Computed values

* cuprite red copper oxide, Cl-vacancy pair (Cl(O)–V(O)), ground-state configuration in each charge state: HSEsol (remark: not checked against measurements) ΔV_rel (q = -1, EF = EV) -11.9 Å³, relaxation volume of the defect with charge -1, electron chemical potential at the CBM -15.5 Å³, (dE_f/dε_∥)_min over orientations, (001) biaxial strain, tension positive, q = -1, EF = E_VBM 11 meV/%, upper bound over defect orientations of the formation energy change per unit tensile biaxial strain in the (001) plane, charge -1, Fermi level at VBM 51 meV/%, strain sensitivity of the defect formation energy under [110] uniaxial tensile stress, signed minimum over orientations (q = -1, Fermi level at VBM) -45 meV/%, max. dE_f/dε over orientations (uniaxial stress ∥ [110], tensile ε > 0, q = -1, EF = E_VBM) 77 meV/%
* a-InGaZnO (In:Ga:Zn = 1:3:2), O atom (of those within 4 Å) whose 1s level changes most at an O vacancy (charge 0): r²SCAN with a full core hole (remark: such values missed their lab check; a learned potential made the glass; some sites include a lasting rearrangement of the glass) shift of the O K-edge absorption onset relative to the same atom without the defect, mean over the 4 sites bonded to 1 In, 2 Ga and 1 Zn -0.50 eV, shift of the O K-edge absorption onset relative to the same atom without the defect, mean over the 3 sites bonded to 1 In, 1 Ga and 1 Zn -0.13 eV, O K-edge XAS center-of-mass shift vs. the same atom with no defect (avg. of 32 sites) 0.02 eV, minimum signed shift among 32 sites of the O K-edge NEXAFS centroid from that of the same atom in the defect-free cell -0.41 eV, highest value over 32 sites of the oxygen K-edge X-ray absorption centroid shift, referenced to the same atom without the defect 0.51 eV
* wurtzite AlN (space group P63mc), Zn on Al's site next to a vacancy of Al, charge -1, spin 3/2, about Cs symmetry, nucleus: N with 3 Al at 1.86 to 1.89 Å, 3.49 Å from the atom with the most spin, mean of 2 alike: r²SCAN on HSE06 geometries e²Qq/h (¹⁴N) 4.85 MHz, net spin within the atom's Voronoi cell 0.729 electrons
* a-InGaZnO (In:Ga:Zn = 1:1:4), O atom (bonded to 1 In and 3 Zn; 3.31 Å from the defect) at an O vacancy (charge +2; the missing O was bonded to 1 In and 3 Zn; nearest metals Zn at 1.8 Å, Zn at 2.0 Å, Zn at 2.2 Å, In at 2.4 Å and Ga at 3.5 Å): r2SCAN meta-GGA (remark: such values missed their lab check; a learned potential made the glass; the sign means little, as η is near 1) ¹⁷O quadrupolar coupling constant C_Q -1.84 MHz, ηQ 0.97
* MoOCl4 adsorbed at the bare (-111) face of monoclinic ZrO2, molecularly adsorbed at 0.75 per nm²: r²SCAN+rVV10 (remark: partly dissociated, with a bond stretched by over 18%) adsorbate charge state from Bader charge analysis (net charge, electron gain negative) -0.38 e, vacuum level shift upon adsorption 0.80 eV
* ordered In0.25Al0.75As (space group #215), Pd substituting for Al (Pd(Al)), ordered alloy: DD-RSH-CAM maximum stable charge state 1 e, minimum stable charge state -2 e
* a-InGaZnO (In:Ga:Zn = 4:1:1), O atom (bonded to 3 In and 1 Ga; 2.66 Å from the defect) at an O vacancy with one H 2.9 Å away (charge -1; as H on metal; the missing O was bonded to 3 In and 1 Zn; the metals nearest to the vacant site are In at 1.9 Å, In at 2.1 Å, Zn at 2.2 Å, In at 2.2 Å and In at 3.6 Å): r2SCAN meta-GGA (remark: not checked against measurements; a learned potential made the glass; it may ionize in a larger cell; metals trap two of the electrons, and in HSE06 such forms are almost never as stable as charge +1; without the cell's charged background, about 0.2 eV higher per unit of positive charge; with the core hole its sign may differ) O 1s BE shift (initial state only) vs. mean O BE of the defect-free film 0.47 eV, O 1s binding energy shift in the initial-state approximation, relative to the same atom without the defect -0.17 eV
* cyclo[C(CH3)(NCH3)N(CH3)SiH2]* → cyclo[C(CH3)(NCH3)N(CH3)SiH]* + H* step on NiSi(010) (mixed Ni/Si termination, axes b < a < c): harmonic transition-state theory on rev-vdW-DF2 (remark: this method missed its lab check on barriers; a bond is so stretched that an adsorbate may be little more than its pieces; no saddle, as the path falls straight to the products) log10(k1/s⁻¹), forward step, T = 200 °C 13.0, log10(k1/s⁻¹), forward step, T = 300 °C 13.0, log10(k1/s⁻¹), forward step, T = 400 °C 13.0
* diffusion of C along the Σ9 (114)[1-10] symmetric tilt grain boundary of fcc Rh: RPBE (remark: the same calculation in r2SCAN missed its lab check) C_i migration barrier, [1-10] direction 0.77 eV, C_i migration barrier, [22-1] direction 1.79 eV
* niobium disilicide (space group #180), freestanding [2-1-10]-oriented nanowire, 1.08 nm in diameter,, 30-atom Nb10Si20 repeat unit: PBEsol on rescaled r²SCAN geometries (remark: partly reconstructed from the ideal cut; functionals differ widely on its moments; its moments gain little, and may vanish with more k-points) largest local magnetic moment on any atom 0.00 Bohr magnetons
* SiGe:V (F-43m, N_V = 7.3×10²⁰ cm⁻³, 3.12% of Ge sites), ordered alloy, neutral dopants in a periodic supercell, undoped r2SCAN lattice parameters, without SOC: TASK on r²SCAN geometries (remark: not checked against measurements) average energy of the spin-majority V d-derived level within the conduction band, referenced to the valence-band maximum 1.34 eV, Ed,min − EV for the majority-spin V d level in the conduction band 1.06 eV, maximum energy of the majority-spin V d-like conduction-band resonance above E_VBM 1.76 eV, electron filling of the spin-majority V d-derived level in the conduction band 0.0 %, V contribution to the V d level in the conduction band, majority-spin channel 52 %
* regular Si-Si bond with added 2 H near the interface of SiO2 on relaxed Si0.25Ge0.75(001), located in Si0.25Ge0.75, interface 2 at a distance of 0.7 Å: TASK (remark: one site in one model; one charge is only metastable; the passivant doesn't stay bonded at the defect; the defect moves or rebonds away from this site; the same calculation in HSE06 missed its lab check) +2/+1 trap level above the Si0.25Ge0.75 valence band edge -0.54 eV, +1/0 trap level above the Si0.25Ge0.75 valence band edge -3.52 eV